According to r2SCAN-D4//ωB97X-D3(BJ), the gas-phase dissociative electron attachment e⁻ + HfCp(NH2) → HfCp + NH2⁻ (remark: not checked against measurements) has a 0 K thermochemical threshold energy of 3.88 eV.
According to ωB97M-V//ωB97X-D3(BJ), the gas-phase dissociative electron attachment e⁻ + NbI3 → NbI2⁻ + I (remark: not checked against measurements; includes a large, rough spin-orbit shift) has a 0 K thermochemical threshold energy of 0.79 eV.
According to PBE0-D3(BJ)//ωB97X-D3(BJ), the gas-phase dissociative ionization e⁻ + SnMe3I → SnMe2I + CH3⁺ + 2 e⁻ (remark: not checked against measurements) has a 0 K thermochemical threshold energy of 12.79 eV.
According to r2SCAN-D4//ωB97X-D3(BJ), the gas-phase dissociative ionization e⁻ + SiH3(Me-amd) → SiH3 + Me-amd⁺ (rearranged) + 2 e⁻ (Me-amd: N,N'-dimethylacetamidinato) (remark: not checked against measurements) has a 0 K thermochemical threshold energy of 11.81 eV.
At the r2SCAN-D4//ωB97X-D3(BJ) level, the loss of H⁻ from SnH₂(AsH₃) on gas-phase electron attachment to leave neutral SnH(AsH₃) (remark: not checked against measurements) shows a 0 K thermochemical threshold energy of 1.92 eV.
At the B2GP-PLYP-D3(BJ)//ωB97X-D3(BJ) level, the process SbO₂F(g) + e⁻ → SbOF(g) + O⁺(g) + 2e⁻ (remark: not checked against measurements) shows a 0 K thermochemical threshold energy of 15.68 eV.
According to r2SCAN-D4//ωB97X-D3(BJ), the gas-phase dissociative ionization e⁻ + InBr3(OMe2) → InBr2(OMe2)⁺ + Br + 2 e⁻ (remark: not checked against measurements) has a 0 K thermochemical threshold energy of 10.25 eV.
At the ωB97M-V//ωB97X-D3(BJ) level, the gas-phase dissociative ionization e⁻ + SiH2F(NsBu2) → SiHF(NsBu2)⁺ + H + 2 e⁻ (remark: not checked against measurements) shows a 0 K thermochemical threshold energy of 10.05 eV.
According to B2GP-PLYP-D3(BJ)//ωB97X-D3(BJ), the gas-phase ion-pair formation e⁻ + InMe(nPr) → InMe⁻ + nPr⁺ (rearranged) + e⁻ (remark: not checked against measurements) has a 0 K thermochemical threshold energy of 7.94 eV.
According to r2SCAN-D4//ωB97X-D3(BJ), the loss of I⁻ from WOI on gas-phase electron attachment to leave neutral WO (remark: not checked against measurements; a ground state's spin is unsure) has a 0 K thermochemical threshold energy of 0.57 eV.
At the ωB97M-V//ωB97X-D3(BJ) level, the gas-phase ion-pair formation e⁻ + SiMe2(NC4H8) → SiMe2⁻ + NC4H8⁺ (rearranged) + e⁻ (ligand: pyrrolidino) (remark: not checked against measurements) shows a 0 K thermochemical threshold energy of 7.61 eV.
According to CCSD(T)//ωB97X-D3(BJ), the loss of I⁻ from CHFI₂ on gas-phase electron attachment to leave neutral CHFI (remark: not checked against measurements) has a 0 K thermochemical threshold energy of -0.88 eV.